Simulation summary

Q: What does PBEsol give for CaBi2F8 (space group I4/mmm) (remark: without LO-TO splitting)?
A: The top zone-centre optical mode is 430 cm^-1.

Task: estimate the PBEsol result for Fr5Br4I (space group Immm) (remark: without LO-TO splitting).
Answer: top zone-centre optical mode 83 cm^-1

Task: estimate the PBEsol result for Zn4HgS3Te2 (space group R3m) (remark: without LO-TO splitting).
Answer: top zone-centre optical mode 320 cm^-1

Q: What does PBEsol give for Al3Pd4Hf (space group R-3m) (remark: without LO-TO splitting)?
A: The top zone-centre optical mode is 294 cm^-1.

Task: estimate the PET-OMat-S (machine-learned potential) result for PbMgS2 (space group R-3m) (remark: without LO-TO splitting).
Answer: top zone-centre optical mode 259 cm^-1

Q: What does MACE-MPA-0 (machine-learned potential) give for ZnNiRhHf (space group I-4m2) (remark: without LO-TO splitting)?
A: The top zone-centre optical mode is 184 cm^-1.

Task: estimate the PBEsol result for ZnCo2Sc3 (space group P4/mmm) (remark: without LO-TO splitting).
Answer: top zone-centre optical mode 284 cm^-1

Task: estimate the PET-MAD-S 1.6+D3(BJ) (machine-learned potential) result for InGa2Te2Se (space group Cm) (remark: without LO-TO splitting).
Answer: top zone-centre optical mode 288 cm^-1

Task: estimate the MACE-MPA-0 (machine-learned potential) result for GaSc5N6 (space group C2/m) (remark: without LO-TO splitting).
Answer: top zone-centre optical mode 627 cm^-1

Task: estimate the PET-OMAD-S (machine-learned potential) result for CuW4Ta5 (space group P4/mmm) (remark: without LO-TO splitting).
Answer: top zone-centre optical mode 192 cm^-1

Q: What does PET-MAD-S 1.6 (machine-learned potential) give for InAu5Ca4 (space group P4/mmm) (remark: without LO-TO splitting)?
A: The top zone-centre optical mode is 210 cm^-1.

Q: What does PBEsol give for CuLi4NBr2 (space group Immm) (remark: without LO-TO splitting)?
A: The top zone-centre optical mode is 756 cm^-1.